Calculated properties

[r²SCAN+SOC] Pd2P [Fm-3m], substitutional Cu impurity at the Pd site (Cu(Pd)), 1 of 16 replaced: density of electronic states g(E) within roughly 0.4 eV on either side of the Fermi level = 0.593 states/eV per atom
[MS1] VPt3 [Pm-3m]: density of electronic states g(E) within roughly 0.4 eV on either side of the Fermi level = 1.013 states/eV per atom, spin polarization ratio near the Fermi energy = 69.35 %, largest on-site spin moment = 1.630 μB [observed: VPt3 (phase not stated): ordered moment = 1 μB (for V, 1.7 K, atomically ordered)]
[r2SCAN] Co2NiCu3Al6 [Cm]: density of electronic states g(E) within roughly 0.4 eV on either side of the Fermi level = 0.296 states/eV per atom, spin polarization ratio near the Fermi energy = -13.50 %
[vdW-DF3-opt2] Nb3B2 [P4/mbm], substitutional In impurity at the Nb site (In(Nb)) (6-fold site), 1 of 18 replaced: density of electronic states g(E) within roughly 0.4 eV on either side of the Fermi level = 0.365 states/eV per atom
[HSE06] CuAl7 [Fm-3m] (remark: doubtful: the k-mesh, or the interpolation on it, may be too coarse): density of electronic states g(E) within roughly 0.4 eV on either side of the Fermi level = 0.296 states/eV per atom
[HSE06] ScFe4Al8 [I4/mmm], neutral Al vacancy defect (v(Al)) (14-fold site), 26 atoms/cell: density of electronic states g(E) within roughly 0.4 eV on either side of the Fermi level = 0.344 states/eV per atom, spin polarization ratio near the Fermi energy = -19.38 %, net spin magnetic moment per cell = 18.43 μB, largest on-site spin moment = 2.643 μB
[r2SCAN] Ba3Ta4O12 [Im-3m]: density of electronic states g(E) within roughly 0.4 eV on either side of the Fermi level = 0.165 states/eV per atom
[PBEsol] VCoNi3Si7 [Amm2], substitutional Sb impurity at the Si site (Sb(Si)) (site 3 of 5), 1 of 14 replaced: density of electronic states g(E) within roughly 0.4 eV on either side of the Fermi level = 0.445 states/eV per atom
[HSE06] Hf3BSe3 [P21/m]: density of electronic states g(E) within roughly 0.4 eV on either side of the Fermi level = 0.188 states/eV per atom
[vdW-DF-cx] Y3Ir2In4 [P-6], neutral Y vacancy, 27-atom cell: density of electronic states g(E) within roughly 0.4 eV on either side of the Fermi level = 0.631 states/eV per atom
[PBEsol+SOC] SrAuAl6 [P4/mmm]: density of electronic states g(E) within roughly 0.4 eV on either side of the Fermi level = 0.240 states/eV per atom
[r²SCAN+D4] CaCuO2 [Cmmm], neutral Ca vacancy defect (v(Ca)), 32 atoms/cell: density of electronic states g(E) within roughly 0.4 eV on either side of the Fermi level = 0.533 states/eV per atom
[vdW-DF3-opt1] Sn3Ge2Si7 [Cm]: density of electronic states g(E) within roughly 0.4 eV on either side of the Fermi level = 0.114 states/eV per atom
[r2SCAN] Co2NiAgAl4 [Cmmm]: density of electronic states g(E) within roughly 0.4 eV on either side of the Fermi level = 0.451 states/eV per atom
[r2SCAN] Ni4AgIn [F-43m], substitutional Au impurity at the Ag site (Au(Ag)), 1 of 4 replaced (remark: not the ground state; doubtful): density of electronic states g(E) within roughly 0.4 eV on either side of the Fermi level = 0.992 states/eV per atom
[PBEsol] SrCa2Cu9 [C2/m], Ag substituting for Cu (site 2 of 3), 1 in 27: density of electronic states g(E) within roughly 0.4 eV on either side of the Fermi level = 0.437 states/eV per atom
[r2SCAN] VCrFeSi [F-43m], neutral Si-on-Cr antisite, 32-atom cell (remark: doubtful): density of electronic states g(E) within roughly 0.4 eV on either side of the Fermi level = 0.517 states/eV per atom, spin polarization ratio near the Fermi energy = -74.99 %, net spin magnetic moment per cell = 4 μB, largest on-site spin moment = 0.884 μB
[HSE12s] WVS2Se2 [P1], neutral V vacancy (next to 1 S and 5 Se), 24-atom cell: density of electronic states g(E) within roughly 0.4 eV on either side of the Fermi level = 0.260 states/eV per atom
[AM05] Ru2RhAl3 [P4/mmm], substitutional Mn impurity at the Rh site (Mn(Rh)), 1 of 4 replaced: density of electronic states g(E) within roughly 0.4 eV on either side of the Fermi level = 0.575 states/eV per atom, spin polarization ratio near the Fermi energy = -9.05 %, net spin magnetic moment per cell = 3.442 μB, largest on-site spin moment = 3.021 μB
[SCAN+rVV10] MgLaPd2Ga [I-4m2], neutral Ga vacancy defect (v(Ga)), 25 atoms/cell: density of electronic states g(E) within roughly 0.4 eV on either side of the Fermi level = 0.518 states/eV per atom
[SCAN] Hf3N [P6_322], substitutional Sn impurity at the Hf site (Sn(Hf)), 1 of 18 replaced: density of electronic states g(E) within roughly 0.4 eV on either side of the Fermi level = 0.501 states/eV per atom
[HSEsol] Y4InSe3 [I4/mmm]: density of electronic states g(E) within roughly 0.4 eV on either side of the Fermi level = 0.238 states/eV per atom, G_Hill = 45.39 GPa, VRH-averaged elastic modulus E = 113.5 GPa, elastic constant C11 = 189.1 GPa, elastic constant C12 = 20.16 GPa, elastic constant C13 = 19.69 GPa
[r²SCAN+D3(BJ)] CuAuO2 [P2_1/m]: density of electronic states g(E) within roughly 0.4 eV on either side of the Fermi level = 0.360 states/eV per atom
[HSE06] TiAgCu4 [F-43m], neutral Cu vacancy defect (v(Cu)), 24 atoms/cell: density of electronic states g(E) within roughly 0.4 eV on either side of the Fermi level = 0.411 states/eV per atom